DFT results

When NaCu2VSe4 in P-42m, tetragonal is calculated with PBEsol (remark: doubtful), the electron effective mass is 2.45 m₀.